Simulation summary

A (100)-oriented surface of orthorhombic Ga₂AlAsSb₂ (Imm2) (film 4.3 angstroms in thickness) was studied in DFT (PBEsol), where its ionization energy equals 4.94 eV.